Within v2-sregTM, TiPt2Se4Te2 (P-3m1) is found to have a density of electronic states g(E) within roughly 0.2 eV on either side of the Fermi level of 0.347 states/eV per atom, a spin polarization ratio near the Fermi energy of 49.98 % and a largest on-site spin moment of 0.229 Bohr magnetons. orthorhombic Al2Rh4NbTi (Pmm2) was studied in DFT (r2SCAN), where its electron-phonon interaction constant lambda equals 0.556 and its electron mean free path (EMFP) at room temperature equals 2.344 nm.